Computed values

AM05 gives an isolated sheet of ordered MnSe₀.₅Te₀.₅ (remark: not the ground state; doubtful) a work function Φ of 4.42 eV. GW (G₀W₀@PBEsol) predicts that TiPtSi [F-43m] (uniaxially strained by -0.5% along [001]) has a calculated lowest direct band-gap energy E_dir of 2.284 eV. GGA-PBE predicts that Mo4Ni2C [Fd-3m] has a net spin moment of 0.00 μB per atom. RPBE gives Ru₁₁Rh [Pmm2] a mean density of states in a window of roughly ±0.4 eV centred on EF of 0.908 states/eV per atom. PBE0@PBE gives PbSiC2 [R3m] (-3% biaxial strain in the (0001) plane, other dimensions held) a calculated lowest direct band-gap energy E_dir of 2.065 eV. MACE-MPA-0 (machine-learned potential) gives SnTiSe4 [I-4] a formation energy of -0.57 eV per atom. GGA-PBE predicts that Sn₂Ge₃Pb₃ [Pm] has a mean bond length between the Pb site and its 4 nearest neighbours of 2.831 Å. GGA-PBEsol predicts that MgFeCr₄O₈ [Imm2] (remark: doubtful: it includes the strain energy of another functional's geometry) has a formation energy of -1.98 eV per atom.